Simulation summary

When a film with its surfaces parallel to the (11-20) planes of CuIrS2 (copper iridium sulfide) (about 14 Å thick (on the ordered crystal's own axes), with Ti for the outermost Ir) is calculated with DFT (r2SCAN), the E_vac − E_F is 4.43 eV.
We ran DFT-PBEsol on the (10-10) surface of YScPd (space group P-62m) (6.1 Å film) and found that its E_vac − E_F is 3.07 eV.
When a film with its surfaces parallel to the (001) planes of Pt-Cu compound Pt2Cu (about 11 Å thick) is calculated with DFT-PBEsol, the E_vac − E_F is 5.80 eV.
We ran DFT (r2SCAN) on the (110) facet of tetragonal Sc-Co-Zn compound Sc3CoZn2 (space group P4/mmm) (6.8 Å film) (remark: doubtful) and found that its E_vac − E_F is 3.86 eV.